DFT results

| Crystal | Space group | Method | Result | expt. |
|---|---|---|---|---|
| tetragonal Ba2Mn2O5 | I4/mmm, No. 139 | r2SCAN+U | mass density 6.09 g/cm3 | - |
| orthorhombic ZrVF6 | Imma, No. 74 | r2SCAN+U | mass density 2.53 g/cm3 | - |
| triclinic Cs3NiO2(O2)2 | P1, No. 1 | r2SCAN+U | mass density 3.97 g/cm3; formation energy with respect to competing phases 33 meV atom⁻¹ | - |
| orthorhombic CrNiP4 | P21212, No. 18 | r2SCAN meta-GGA | mass density 4.42 g/cm3; formation energy with respect to competing phases 64 meV atom⁻¹; atomisation energy per atom 3.98 eV per atom; electronic density of states at the Fermi level N(EF) 0.21 per eV per atom | - |
| tetragonal LuBiO2Cl2 | P4mm, No. 99 | r2SCAN meta-GGA | mass density 7.74 g/cm3; formation energy with respect to competing phases 40 meV atom⁻¹; atomisation energy per atom 4.84 eV per atom | - |
| tetragonal Na4SiS4 | P-421c, No. 114 | r2SCAN meta-GGA | mass density 2.08 g/cm3; atomisation energy per atom 3.57 eV per atom | - |
| V2BO4 | Fd-3m | DFT (PBE) | mass density 5.05 g/cm3; formation energy with respect to competing phases 70 meV atom⁻¹; atomisation energy per atom 6.39 eV per atom; electronic density of states at the Fermi level N(EF) 0.52 per eV per atom | - |
| orthorhombic InO(OH) | Pmn21, No. 31 | r2SCAN+rVV10 | mass density 6.18 g/cm3; formation energy with respect to competing phases -10 meV atom⁻¹; atomisation energy per atom 4.30 eV per atom | density = 6.25 g/cm³ (X-ray density) |
| EuAuSb | P63/mmc | DFT (PBE) | mass density 9.60 g/cm3; formation energy with respect to competing phases -61 meV atom⁻¹; atomisation energy per atom 3.44 eV per atom; electronic density of states at the Fermi level N(EF) 0.22 per eV per atom | - |
| CsCoO2 | Cc | r2SCAN meta-GGA | mass density 5.20 g/cm3; formation energy with respect to competing phases 43 meV atom⁻¹; atomisation energy per atom 4.18 eV per atom | - |
| orthorhombic CsGaSnTe4 | I222, No. 23 | r2SCAN+rVV10 | mass density 4.75 g/cm3; formation energy with respect to competing phases 23 meV atom⁻¹; atomisation energy per atom 3.04 eV per atom | - |
| anti-Ruddlesden-Popper Sr4Sb2O | I4/mmm | DFT (PBE) | mass density 4.67 g/cm3; formation energy with respect to competing phases -71 meV atom⁻¹; atomisation energy per atom 3.72 eV per atom | - |
| orthorhombic CsYHgSe3 | Cmcm, No. 63 | DFT (PBE) | mass density 5.57 g/cm3; formation energy with respect to competing phases -6 meV atom⁻¹; atomisation energy per atom 3.41 eV per atom | density = 5.954 g/cm³ (orthorhombic, calculated from X-ray cell) |
| MoOs6Si | P-6m2 | r2SCAN meta-GGA | mass density 18.68 g/cm3; formation energy with respect to competing phases 266 meV atom⁻¹; atomisation energy per atom 7.24 eV per atom; electronic density of states at the Fermi level N(EF) 1.28 per eV per atom | - |
| tetragonal FeO2 | P42/mnm, No. 136 | r2SCAN meta-GGA | mass density 4.94 g/cm3; formation energy with respect to competing phases -11 meV atom⁻¹; atomisation energy per atom 4.87 eV per atom | - |
| orthorhombic La4O4Se3 | Amm2, No. 38 | r2SCAN meta-GGA | mass density 6.10 g/cm3; formation energy with respect to competing phases -37 meV atom⁻¹; atomisation energy per atom 6.28 eV per atom | density = 6.19 g/cm³ (single crystal, directly measured density) |